compound & space group & method & remark & result \\
\hline
InSnO2 & R-3m & r²SCAN & - & net magnetic moment μ 0.00 μ_B/atom \\
perovskite GaO$_3$Tm & - & r²SCAN & 4f moments left out & net magnetic moment μ 0.00 μ_B/atom \\
Cl$_3$NdSc & C2/m, monoclinic & r2SCAN+rVV10 & - & K$_0$ 26 GPa \\
Fe7GaAl4 & P-3m1 & r²SCAN & - & ρ 6.27 g/cm3; energy relative to competing phases 48 meV atom⁻¹; cohesive energy (E$_{coh}$) 4.33 eV/atom; electronic density of states at the Fermi level N(E$_F$) 0.66 per eV per atom \\